Calculated properties

N diffusion along the Σ7 (21-30)[0001] symmetric tilt grain boundary in hcp Ru
functional: r2SCAN meta-GGA
remark: this method missed its lab check
excess energy of N on a substitutional site over the most favorable N configuration there: 0.79 eV
relative stability of the N interstitial (energy above the lowest-energy N state there): 0.00 eV

lattice diffusion of N in Mo
functional: r2SCAN meta-GGA
remark: this method missed its lab check
excess energy of N on a substitutional site over the most favorable N configuration there: 1.05 eV
relative stability of the N interstitial (energy above the lowest-energy N state there): 0.00 eV

N diffusion along the coincidence interface between Cu (111) and Ti (0001), 4:3 interface supercell, azimuthal rotation 30°, misfit strain of -0.6% and -0.6% taken up by Ti
functional: RPBE
remark: the same calculation in r2SCAN missed its lab check; an idealized interface; metastable, as the host can rebuild around the defect
excess energy of N on a substitutional site over the most favorable N configuration there: 0.96 eV

N diffusion along the coincidence interface of Ru(0001) with Ti(0001), matched at 16:13 surface cells, rotated by 13.9°, Ti strained by 2.2% and 2.2%
functional: RPBE
remark: the same calculation in r2SCAN missed its lab check; an idealized interface
excess energy of N on a substitutional site over the most favorable N configuration there: 2.21 eV